Computed values

| Crystal | Symmetry | Functional | Theoretical lowest direct bandgap [eV] |
|---|---|---|---|
| Y2(CN2)3 | C2/m, monoclinic | HSE06 | 3.78 |
| Cu3FeO3 | Pca21 | r2SCAN+U | 0.74 |
| CaNiScO4 | P-1 | r2SCAN+U | 1.36 |
| BaGe2NbN5 | P2_1/c, monoclinic | r²SCAN | 2.83 |